crystal & system & method & remark & energy of the +2/+1 transition level relative to the valence-band edge of InAs [eV] \\
\hline
As_In near the interface of HfO2 on InAs(001) with In termination & in InAs, 0.9 Å from HfO2/InAs interface 2, lower cation-terminated InAs(001) face, site coordinated by 2 As and 2 O & TASK & one site in one model; one charge is only metastable; the same calculation in HSE06 missed its lab check & 0.65 \\